Computed values

| crystal | space group | method | remark | result |
|---|---|---|---|---|
| AgCuNi2F8 | Cmmm | r²SCAN+U | has imaginary modes | most negative vibrational frequency of the lattice -60 cm⁻¹ |
| CaSnGeO5 | C2/c | r2SCAN | has imaginary modes | most negative vibrational frequency of the lattice -16 cm⁻¹; phonon cutoff frequency 851 cm⁻¹ |
| BaSiSe3 | C2/m | r²SCAN+rVV10 | has imaginary modes | most negative vibrational frequency of the lattice -29 cm⁻¹; phonon cutoff frequency 498 cm⁻¹; highest zone-centre LO frequency 498 cm⁻¹ |
| paraelectric hexagonal YMnO3 | - | r²SCAN+U | has imaginary modes | most negative vibrational frequency of the lattice -126 cm⁻¹; phonon cutoff frequency 775 cm⁻¹ |
| CsH5P2O6 | C2/c | r2SCAN | has imaginary modes | most negative vibrational frequency of the lattice -479 cm⁻¹; phonon cutoff frequency 2824 cm⁻¹; highest zone-centre LO frequency 2824 cm⁻¹ |
| In4SnGeS8 | R3m | r²SCAN+rVV10 | has imaginary modes | most negative vibrational frequency of the lattice -38 cm⁻¹; phonon cutoff frequency 319 cm⁻¹ |
| La4CoO8 | C2/c | r²SCAN+U | has imaginary modes | most negative vibrational frequency of the lattice -25 cm⁻¹; phonon cutoff frequency 697 cm⁻¹; highest zone-centre LO frequency 675 cm⁻¹ |
| BaLaCrTiO6 | F-43m | r²SCAN+U | has imaginary modes | most negative vibrational frequency of the lattice -135 cm⁻¹; phonon cutoff frequency 779 cm⁻¹ |
| Ba8Bi4Zr3O24 | I4/mmm | r2SCAN | has imaginary modes | most negative vibrational frequency of the lattice -60 cm⁻¹; phonon cutoff frequency 773 cm⁻¹ |
| LaY3(BO3)4 | R32 | r2SCAN | has imaginary modes | most negative vibrational frequency of the lattice -61 cm⁻¹; phonon cutoff frequency 1392 cm⁻¹; highest zone-centre LO frequency 1392 cm⁻¹ |
| Zn2VO4 | P4122 | r²SCAN+U | has imaginary modes | most negative vibrational frequency of the lattice -246 cm⁻¹; phonon cutoff frequency 708 cm⁻¹ |
| Ag2Te2O7 | Imma | r2SCAN | has imaginary modes | most negative vibrational frequency of the lattice -52 cm⁻¹ |
| SmAsSe | P4/nmm | r2SCAN | has imaginary modes | most negative vibrational frequency of the lattice -230 cm⁻¹ |
| BaSc(BO3)2 | R-3 | r2SCAN | has imaginary modes | most negative vibrational frequency of the lattice -17 cm⁻¹ |
| Ba2CuF7 | C2/c | r2SCAN | has imaginary modes | most negative vibrational frequency of the lattice -18 cm⁻¹; phonon cutoff frequency 678 cm⁻¹; highest zone-centre LO frequency 678 cm⁻¹ |
| CoTc2O8 | P-3m1 | r²SCAN+U+rVV10 | has imaginary modes | most negative vibrational frequency of the lattice -41 cm⁻¹; phonon cutoff frequency 1012 cm⁻¹; highest zone-centre LO frequency 1008 cm⁻¹ |